First-principles data

| Crystal | Space group | Method | Remark | Formation energy [eV per atom] |
|---|---|---|---|---|
| ordered Hg0.25Cd0.25Zn0.5Se | Pmm2 | PET-OMat-S (machine-learned potential) | - | -0.54 |
| intermetallic AuCu5 | P-62m | HSE | - | -0.02 |
| CdBe2S2Se | C222 | PET-OMat-S+D3(BJ) (machine-learned potential) | - | -0.64 |
| ordered InTe0.25Se0.5S0.25 | Cm | HSE06+D3(BJ) | - | -0.55 |
| intermetallic Ba2Rh2Zn | R-3m | r²SCAN | - | -0.34 |
| beryllium copper tin telluride (BeCu2SnTe4) | I-4 | PBEsol+D3(BJ) | - | -0.09 |
| calcium mercury bromide (CaHgBr2) | R-3m | r²SCAN | - | -1.76 |
| hafnium tin platinum sulfide (Hf2Sn2PtS10) | P-3m1 | rev-vdW-DF2 | doubtful: it includes the strain energy of another functional's geometry | -1.00 |
| ordered ZnS0.2Se0.8 | R3m | PET-OMAD-S (machine-learned potential) | - | -0.70 |
| Sr2Co3Ge | R-3m | MACE-MPA-0 (machine-learned potential) | - | 0.12 |
| intermetallic Pt3Ag2Cu | P-3m1 | GGA-PBEsol | - | -0.08 |
| Li2PbSe3 | Imm2 | HSE | - | -0.78 |